First-principles data

formula & space group & system & functional & remark & net reaction energy per atom removed [eV] \\
\hline
SrF2 (111) & - & reaction Sr* + 2 F* + SiBr4(g) → Sr vacancy + SrFBr(g) + SiFBr3(g) at a top Sr atom (originally bonded to 7 F), 1.29 nm² surface cell & r2SCAN+rVV10 & this method missed its lab check on which materials etch & 5.78 \\
MgCl2 (10-14) & - & reaction Mg* + 2 Cl* + PF3(g) → Mg vacancy + MgCl2(PF3)(g) at a top Mg atom (originally bonded to 5 Cl), 1.56 nm² surface cell & r2SCAN+rVV10 & not checked against measurements & 3.01 \\
F-terminated m-ZrO2(-111) (18.0 F nm⁻²) & - & reaction Zr* + 4 F* + 2 Hacnac(g) → Zr vacancy + ZrF2(acnac)2(g) + 2 HF(g) (acnac = 4-iminopent-2-en-2-olate) at a top Zr atom (originally bonded to 6 F; already out on the surface, 6.4 Å from its lattice site), surface: rebuilt, cell area: 1.33 nm² & r2SCAN+rVV10 & this method missed its lab check on which materials etch; the surface has many rebuilt forms, and lower ones may exist; the surface is metastable, as it has a lower form & 2.45 \\
MgF2(110) & - & reaction Mg* + 2 F* + 2 NMe3(g) → Mg vacancy + MgF2(NMe3)2(g) at a top Mg atom (originally bonded to 5 F), 1.58 nm² cell & ωB97M-V//r2SCAN+rVV10 & not checked against measurements & 3.46 \\
ZnF2(110) plus one ZnF2 unit & - & reaction Zn* + 2 F* + CH3OH(g) → ZnF(OCH3)(g) + HF(g) at the added Zn atom (originally bonded to 5 F), 1.65 nm² surface cell & rev-vdW-DF2//r2SCAN+rVV10 & r2SCAN+rVV10 missed its lab check on which materials etch & 2.11 \\
LaCl3 (10-10) & - & reaction La* + 3 Cl* + 3 Hdmae(g) → La vacancy + La(dmae)3(g) + 3 HCl(g) (dmae = 2-dimethylaminoethoxide) at a top La atom (originally bonded to 8 Cl), 1.96 nm² surface cell & rev-vdW-DF2//r2SCAN+rVV10 & r2SCAN+rVV10 missed its lab check on which materials etch & 4.78 \\
crystalline SnF4 & I4/mmm & etch reaction SnF4(s) + CO(g) → SnF4(CO)(g) & HSE06-D3(BJ)//r2SCAN+rVV10 & only r2SCAN+rVV10 has a lab check's verdict & 1.46 \\
Y2O3(111) (bixbyite, Ia-3, fluorinated surface, 3.1 F/nm²) & - & reaction Y* + 3 F* + 2 PMe3(g) → Y vacancy + YF3(PMe3)2(g) at a top Y atom (originally bonded to 3 O and 3 F), 1.94 nm² surface cell & RPBE//r2SCAN+rVV10 & not checked against measurements & 4.66 \\
β-ZrF4(100) with one added ZrF4 unit & - & reaction Zr* + 4 F* + 3 SiBr4(g) → ZrFBr3(g) + 3 SiFBr3(g) at the added Zr atom (originally bonded to 6 F), 1.54 nm² cell & rev-vdW-DF2//r2SCAN+rVV10 & r2SCAN+rVV10 missed its lab check on which materials etch & 0.56 \\
crystalline LaF3 & P-3c1 & etch reaction LaF3(s) + 2 Hdmae(g) → LaF(dmae)2(g) + 2 HF(g) (dmae = 2-dimethylaminoethoxide) & ωB97M-V//r2SCAN+rVV10 & only r2SCAN+rVV10 has a lab check's verdict & 4.95 \\
InF3 (01-12) & - & reaction In* + 3 F* + 2 iPrOH(g) → In vacancy + InF(OiPr)2(g) + 2 HF(g) at a top In atom (originally bonded to 6 F), 1.17 nm² surface cell & HSE06-D3(BJ)//r2SCAN+rVV10 & r2SCAN+rVV10 missed its lab check on which materials etch & 5.28 \\
fluorinated rutile SnO2 (110) facet with 9.3 × 10¹⁴ F atoms/cm² & - & reaction Sn* + 4 F* + 2 iPrOH(g) → Sn vacancy + SnF2(OiPr)2(g) + 2 HF(g) at a top Sn atom (originally bonded to 5 O and 1 F), 1.29 nm² surface cell & RPBE//r2SCAN+rVV10 & r2SCAN+rVV10 missed its lab check on which materials etch; sensitive to the slab's thickness & 3.26 \\
five-coordinate site of FeF3(01-12) & - & reaction Fe* + 3 F* + 3 CH4(g) → Fe vacancy + Fe(CH3)3(g) + 3 HF(g) at a top Fe atom (originally bonded to 5 F), 1.33 nm² surface cell & HSE06-D3(BJ)//r2SCAN+rVV10 & r2SCAN+rVV10 missed its lab check on which materials etch; its electronic state is in doubt & 8.79 \\
bulk CoF2 & P42/mnm & etch reaction CoF2(s) + 2 Hacac(g) → Co(acac)2(g) + 2 HF(g) & rev-vdW-DF2//r2SCAN+rVV10 & only r2SCAN+rVV10 has a lab check's verdict; another spin state is close in energy & 1.07 \\
five-coordinate site of ScF3(100) & - & reaction Sc* + 3 F* + 3 CF3COOH(g) → Sc vacancy + Sc(CF3COO)3(g) + 3 HF(g) at a top Sc atom (originally bonded to 5 F), 1.62 nm² surface cell & ωB97M-V//r2SCAN+rVV10 & r2SCAN+rVV10 missed its lab check on which materials etch; includes a rearrangement of the surface; the vacancy's form may be peculiar to r2SCAN+rVV10 & 5.04 \\
CuCl (110) & - & reaction Cu* + Cl* + HI(g) → Cu vacancy + CuI(g) + HCl(g) at a top Cu atom (originally bonded to 3 Cl), 1.60 nm² surface cell & RPBE//r2SCAN+rVV10 & r2SCAN+rVV10 missed its lab check on which materials etch; the whole slab distorted, so it may not be the real surface & 1.15 \\